We ran r²SCAN+rVV10 on an α-quartz SiO2(0001) slab with 2.8 HBr adsorbed per nm² of its initially bare, Si–O–Si-bridged face (1.44 nm² cell) (remark: a rebuilt layer, which a real surface needn't reach) and found that its mean Bader charge (added Br bonded to 1 Si) is -0.73 e and its mean Br-Si bond length (added Br bonded to 1 Si) is 2.181 Å. When the reaction cyclo[CH(SiCl3)CHCHCHCH]* → cyclo[CH(SiCl2)CHCHCHCH]* + Cl* on Co/Si-terminated CoSi2(110) is calculated with harmonic transition-state theory on r²SCAN+rVV10//rev-vdW-DF2 (remark: the same calculation in rev-vdW-DF2 missed its lab check on barriers), the log10 of the forward rate constant in s⁻¹ (200 °C) is 3.1, the log10 of the forward rate constant in s⁻¹ (300 °C) is 4.6, the log10 of the forward rate constant in s⁻¹ (400 °C) is 5.7, the log10 of the backward rate constant in s⁻¹ (300 °C, per site at unit coverages) is -3.6 and the log10 of the reaction probability per collision from the gas (300 °C) is -0.1. When an O atom (bonded to 3 Ga at 1.84 to 1.95 Å) in gallium zinc oxide (amorphous, 5 Ga per 1 Zn) (defect-free, quenched sample 2) is calculated with HSE06 on r²SCAN geometries (remark: such values missed their lab check; a learned potential made the glass), the quadrupole coupling C_Q of ¹⁷O is 4.53 MHz. We ran r²SCAN+rVV10//rev-vdW-DF2 on vanadium(II) bromide (space group C2/m) (remark: open d shells are described poorly without a U; only collinear orders in a small cell were searched) and found that its net magnetic moment per formula unit is 0.00 μB and its largest atomic moment is 2.66 μB. When carbon substituting for nitrogen neighboring carbon substituting for silicon (CN–CSi) in beta-silicon nitride (space group P6_3/m) (charge -1, Cs symmetry, local vibrational mode: the only one found about its light atoms, shared by the defect's C and C) is calculated with r2SCAN (remark: further local modes may be missing), the harmonic wavenumber is 1481 cm-1 and the harmonic wavenumber (¹³C in place of ¹²C at both of the defect's C) is 1425 cm-1. We ran rev-vdW-DF2 on the reaction Ni(Me-amd)2* → Ni(Me-amd)* + Me-amd* on Si-terminated NiSi2(111) (Me-amd: N,N'-dimethylacetamidinate) and found that its Ni-N distance in the transition state (breaking bond) is 2.51 Å, its magnitude of the transition state's imaginary frequency (rigid slab) is 72 cm-1, its net Bader charge on the adsorbate in the transition state is -1.23 e and its zero-point correction to the forward barrier is -0.01 eV. When a free-standing Hf0.5Zr0.5O2 slab (parent phase: tetragonal P42/nmc, orientation: (001), cation layers: 8) (indexed on a 3.6 × 3.6 × 5.2 Å cell, Hf and Zr in alternate planes, in-plane lattice relaxed, with areas as cut, bare) is calculated with PBEsol on r²SCAN+rVV10 geometries (remark: not checked against measurements), the energy of the crystal that it was cut from relative to the bulk monoclinic (P21/c) phase is 106.7 meV per cation. When the silylating agent trimethylchlorosilane adsorbed on unpassivated molybdenum (110) (coverage 0.89 per nm², intact) is calculated with r²SCAN+rVV10 (remark: at best metastable, as a reacted form is lower in r2SCAN+rVV10), the deformation energy of the surface is 0.05 eV, the deformation energy of the adsorbate is 0.06 eV, the interaction energy of the deformed adsorbate and surface is -0.91 eV and the nonlocal dispersion term of the adsorption energy is -0.44 eV. When gaseous IrMe3⁻ (doublet, anion of: trimethyliridium) is calculated with ωB97X-D3(BJ), the zero-point energy is 2.834 eV. When the reaction Hf(NMe2)4 → Hf(NMe2)3* + NMe2* (Hf(NMe2)4 = tetrakis(dimethylamido)hafnium) at a full inhibitor layer of diethyl sulfide (bound by Et2S → C4H9S* + ½ H2; 2.7 per nm²) on clean copper (111) surface (1.48 nm² cell) is calculated with r²SCAN+rVV10 (remark: not checked against measurements; from a constrained structure, not a true saddle; the inhibitors move aside, over an unknown barrier), the transition-state energy (relative to the separated reactants) is 0.43 eV and the activation barrier (from the adsorbed state) is 1.19 eV. We ran optB86b-vdW on a van der Waals heterostructure of monolayer HfS2 on polar monolayer Ga2S3 (α-In2Se3 structure) (1×1 on 1×1 cells, the polar layer strained to fit, as the polar layer's dipole switches from away from HfS2 to toward it) (remark: not checked against measurements) and found that its change in energy is 0.57 meV/Å², its change in the electrostatic potential step (vacuum above minus below) is 2.779 V, its change in the conduction band offset (HfS2's edge minus the polar layer's) is -1.380 eV and its change in the mean electrostatic potential at HfS2's atoms relative to the polar layer's is 1.357 V. When the gas-phase reaction CH3NHCN → CH2NCN + H2 is calculated with r²SCAN+rVV10//PBE0-D3(BJ) (remark: not checked against measurements), the reaction enthalpy at 298 K is 124.6 kJ/mol. When Hf(N(CH3)2) adsorbed on Si-terminated HfSi(210) (axes b < c < a) is calculated with RPBE//rev-vdW-DF2 (remark: the same calculation in rev-vdW-DF2 missed its lab check), the formation energy (against Hf(s), CH4(g), NH3(g) and H2(g)) is 2.58 eV. When tetragonal (P42/nmc) HfO2 with Sc on 6.25% of the cation sites and compensating vacancies on 1.56% of the O sites (stress-free, one quasi-random Hf30Sc2O63 cell) is calculated with PBEsol (remark: not checked against measurements), the mean optical permittivity is 5.16. When the electrode reaction [Ru(C6H4O2)(H2O)4]⁺ + e⁻ = [Ru(C6H4O2)(H2O)4] in aqueous solution (ligand, in any protonation state: catecholate) is calculated with r²SCAN-D4/SMD//B3LYP-D4 with no outer waters and a literature proton hydration energy (remark: the same calculation in ωB97M-V/SMD missed its lab check; the method's mean absolute error on like measurements is 0.26 V), the standard reduction potential vs SHE is -0.78 V. We ran LAK on r²SCAN geometries on an O atom (bonded to 1 In, 1 Ga and 1 Zn; 2.71 Å from the defect) at interstitial H (charge +1; as a hydroxyl; nearest metals Zn at 2.4 Å, Zn at 2.5 Å, Ga at 2.6 Å, In at 2.8 Å and Zn at 2.8 Å) in amorphous InGaZnO4 (cooled at 270 K/ps) (remark: such values missed their lab check; a learned potential made the glass; includes a lasting rearrangement of the glass) and found that its quadrupole coupling C_Q of ¹⁷O is 4.26 MHz.